First-principles data

1. isolated Ag adatom at the A-type step (square microfacet) of Ru(0001): transition-state theory on RPBE with PBEsol's prefactor (remark: the same calculation in r2SCAN+rVV10 missed its lab check on barriers; only a scale, as the barrier is under 3 kT) terrace hopping rate per path at 25 °C 9.4e+10 s⁻¹, terrace hopping rate per path at 100 °C 1.5e+11 s⁻¹, terrace hopping rate per path at 250 °C 2.7e+11 s⁻¹, terrace hopping rate per path at 400 °C 3.8e+11 s⁻¹
2. isolated Cr adatom at a close-packed step edge of Ag(100): transition-state theory on RPBE with r²SCAN+rVV10's prefactor (remark: the same calculation in r2SCAN+rVV10 missed its lab check on barriers) terrace hopping rate per path at 25 °C 290000 s⁻¹, terrace hopping rate per path at 100 °C 7.5e+06 s⁻¹, terrace hopping rate per path at 250 °C 3.1e+08 s⁻¹, terrace hopping rate per path at 400 °C 2.5e+09 s⁻¹